DFT results

With PBEsol+D3(BJ), we obtain for CdHg₂ZnS₂Se₂ (Pmm2) (remark: doubtful: it includes the strain energy of another functional's geometry) an energy of mixing ΔE_mix (reference states: Cd₃ZnS₂Se₂ and Hg₃ZnS₂Se₂, both in space group Pmm2) of 1.360 meV/atom.